First-principles data

vdW-DF3-opt1 run on Ag2CuAu2 (I4mm) (remark: doubtful) finished: density of states within about 0.2 eV of the Fermi level = 0.257 states/eV per atom